Calculated properties

SiO2 on (1-100)-oriented SiC (4H polytype), O vacancy (charge 0; 5.4 Å into the amorphous SiO2 from the interface; nearest its centre are Si at 1.4 Å, Si at 1.4 Å and O at 2.1 Å) in a stack by PBEsol on HSE06 geometries (remark: atoms' shifts narrowly missed their lab check; one small model of the interface) -> initial-state Si 2p binding-energy shift caused by the defect (one atom 1.4 Å from the defect's centre, the lower in value of 2 sorts there) -0.19 eV, initial-state Si 2p binding-energy shift caused by the defect (one atom 1.4 Å from the defect's centre, the higher in value of 2 sorts there) -0.07 eV, initial-state O 1s binding-energy shift caused by the defect (one atom 2.1 Å from the defect's centre) 0.13 eV, initial-state O 1s binding-energy shift caused by the defect (one atom 2.4 Å from the defect's centre) 0.05 eV, initial-state O 1s binding-energy shift caused by the defect (mean over 2 atoms 2.5 Å from the defect's centre) -0.02 eV, initial-state O 1s binding-energy shift caused by the defect (one atom 2.6 Å from the defect's centre) -0.08 eV